{"formula": "In3AlGa2P6", "sg": "#157", "case": "+2% biaxial strain parallel to (0001)", "xc": "PBEsol", "length of lattice vector a [Å]": 7.051, "c-axis lattice parameter [Å]": 6.529, "ρ [g/cm3]": 4.116, "average distance from each atom to its closest neighbor [Å]": 2.425, "shortest Ga–X distance (X in the first shell) [Å]": 2.364, "maximum first-shell bond length around gallium [Å]": 2.452}
{"formula": "PdCu3InBi", "sg": "#187", "case": "pressure: 2 GPa", "xc": "r²SCAN", "length of lattice vector a [Å]": 4.558, "c-axis lattice parameter [Å]": 5.582, "ρ [g/cm3]": 10.27, "average distance from each atom to its closest neighbor [Å]": 2.598, "shortest Bi–X distance (X in the first shell) [Å]": 2.632, "maximum first-shell bond length around bismuth [Å]": 3.042}